DFT results

monoclinic Ce3Pr2NdN6 (C2/m, monoclinic)
functional: r2SCAN meta-GGA
Ce–N nearest-neighbor distance: 2.50 Å
Nd–N nearest-neighbor distance: 2.60 Å
Pr–N nearest-neighbor distance: 2.62 Å